Calculated properties

- orthorhombic Hf2ZrCrN4 (space group Pmmm, No. 47): DFT-HSE06 polycrystalline longitudinal elastic wave velocity vl 6.817 km/s, polycrystalline transverse sound velocity 4.088 km/s, elastic-constant Debye temperature TD 602.3 K
- Nb2SC MAX phase: DFT-PBEsol mean atomic volume 13.4 Å^3/atom